## BiScO₃ (Cm)
PBEsol results
average first-shell bond length around the Bi site: 2.351 angstrom

## ordered AgBiS₁.₅Te₁.₅ (Cm)
PBEsol results
average first-shell bond length around the Bi site: 2.823 angstrom